First-principles data

- PtAgF6 (R-3), S substituting for F, 1 in 24: MVS N(E) within ~0.4 eV of E_F 0.616 states/eV per atom
- MgRh4NiIn2 (P4/mmm): DFT-PBEsol N(E) within ~0.4 eV of E_F 0.729 states/eV per atom, spin polarisation of the electronic states near the Fermi level -32.46 %, maximum site-projected spin moment 0.886 Bohr magnetons
- Pt2ScZn (I4/mmm, tetragonal), point defect Zn_Sc^{×}, calculated in a cell of 32 atoms: DFT-r2SCAN N(E) within ~0.4 eV of E_F 0.280 states/eV per atom
- Nb2WGe6 (C222): DFT-PBEsol N(E) within ~0.4 eV of E_F 0.354 states/eV per atom, G_VRH 121.2 GPa, Hill-averaged Young's modulus 293.3 GPa, maximum zone-centre phonon frequency ω_max of the modelled cell 270.7 cm⁻¹, Poisson's ratio (Voigt–Reuss–Hill average) 0.210, polycrystalline longitudinal elastic wave velocity v_l 5.876 km/s
- C4SiTi2W (P3m1, trigonal), point defect Mo_W, 1 of 4 replaced: MS-B86bl N(E) within ~0.4 eV of E_F 0.336 states/eV per atom
- B3Hf3N2Zr3 (Cm, monoclinic): MS-B86bl N(E) within ~0.4 eV of E_F 0.387 states/eV per atom
- GaNi4Zr (F-43m, cubic): optB86b-vdW N(E) within ~0.4 eV of E_F 0.829 states/eV per atom
- Nb13Rh3 (Amm2, orthorhombic), point defect V_Nb^{×} (site 5 of 7), calculated in a cell of 32 atoms: r2SCAN+D3(BJ)-ATM N(E) within ~0.4 eV of E_F 0.865 states/eV per atom